DFT results

We ran DFT-r2SCAN on the Ru_Al-N_i pair in cubic Al [No. 225] (108-site supercell, pair separation 4.29 Å, 1 common host neighbor, N coordinated by 4 Al) and found that its shortest N-Al distance is 1.85 Å. When one N atom captured by the Ru monovacancy in cubic RuAl [No. 221] (2 Al and 3 Ru around the nitrogen atom) is calculated with DFT-r2SCAN, the shortest N-Al distance is 1.81 Å, the shortest N-Ru distance is 2.05 Å, the distance of N from the nearest ideal Al site (an occupied one) is 1.49 Å and the distance of N from the nearest vacated Ru site is 2.1 Å. When one N atom captured by the Cu monovacancy in tetragonal CuAl2 [No. 140] (nitrogen with 4 Al in its first coordination shell) is calculated with DFT-r2SCAN, the shortest N-Al distance is 1.87 Å, the distance of N from the nearest ideal Al site (an occupied one) is 1.72 Å and the distance of N from the nearest vacated Cu site is 2.8 Å.